C12H6N18ORb2 (C2/c) by r²SCAN+rVV10 => m*_DOS (electrons) 13 m_0, NC (300 K) 1.2e+21 cm^-3, energy difference between the first and second conduction bands 0.00 eV, hole effective mass mp* 25 m_0, density of states effective mass of holes 11 m_0, effective density of states for holes at T = 300 K 9.4e+20 cm^-3